Within GGA-PBEsol, Re on the W site (next to 8 Al and 4 Cu) in W4CoCuAl10 intermetallic (space group #123) (x_Re = 12.5%) is found to have a lattice parameter a of 3.739 Å, a c-axis lattice parameter of 16.33 Å, an average distance from the dopant site to its 12 nearest neighbors of 2.682 Å and a lattice volume change on a per-atom basis of -0.470 %.
A neutral Li interstitial defect in yttrium aluminum oxide Y3AlO6 (space group #148) (40-atom supercell) was studied in r²SCAN, where its displacement d_max of the most displaced host atom equals 0.172 Å.
Within r²SCAN, the (010) surface of InAlN2 (space group Pna21) (10.0 Å film) is found to have a calculated smallest direct gap of 1.637 eV. Experimentally, Al0.5In0.5N (alloy, wurtzite, P63mc) has an optical gap of 2.56 eV (film, sputtered on sapphire, degenerate n-type 10^20-10^21 cm-3, Burstein-Moss shifted).
Ca3Pd2Ag7 (space group R-3m) was studied in r²SCAN, where its lattice parameter a equals 5.548 Å and its c-axis lattice parameter equals 27.70 Å.
Au on the Zn site (4-fold site) in La2ScZn3Ga4 intermetallic (space group #21) (1 out of 9) was studied in HISS, where its DOS near E_F (about ±0.4 eV) equals 0.290 states/eV per atom.
Within r2SCAN+SOC, the (100) surface of Pd2Au2Ag3 (space group C2/m) (8.8 Å film) (remark: doubtful: it includes the strain energy of another functional's geometry) is found to have an E_surf of 1.44 J/m^2.
A (110) slab of IrNiCu2 intermetallic (space group #99) (d_slab = 3.7 Å) was studied in r2SCAN+rVV10, where its DOS near E_F (about ±0.2 eV) equals 0.754 states/eV per atom, its spin polarization near the Fermi level equals -34.21 % and its max. atomic spin moment m_s equals 0.992 μ_B.
Within LDA, a (001) slab of Pd2Au intermetallic (space group #15) (d_slab = 6.9 Å) is found to have a DOS near E_F (about ±0.2 eV) of 1.865 states/eV per atom.
A two-dimensional crystal of niobium tungsten molybdenum sulfide NbW2Mo2S10 (space group #8) (2-layer-thick film) was studied in rVV10, where its cleavage energy E_cl equals 0.51 J/m^2.
A two-dimensional crystal of CoTeI was studied in r2SCAN+rVV10, where its work function equals 5.31 eV.
Within rVV10, Pt3TeS4Se (space group #146) (remark: without LO-TO splitting) is found to have a top zone-centre optical mode of 308 cm⁻¹.
Si on the Ge site in monoclinic In2Ge2O7 (1 out of 6) was studied in DD-RSH-CAM, where its calculated maximum gap around the Fermi energy equals 5.695 eV and its calculated energy gap between occupied and unoccupied states equals 5.695 eV. As measured, undoped In2Ge2O7 (C2/m) has a band gap of 4.43 eV.